{"formula": "(010)-oriented ordered Hf0.5Zr0.5O2 surface", "sg": "P21/m", "case": "film thickness 7.2 Å", "xc": "PBE", "average nearest-neighbor distance [Å]": 2.021, "geometric slab thickness excluding atomic radii [Å]": 5.693, "shortest interatomic distance d_min [Å]": 2.004}
{"formula": "TaNbO5", "sg": "Cm", "case": "(010) surface, 7.7 Å film", "xc": "r2SCAN", "conduction band minimum below the vacuum level [eV]": 3.95}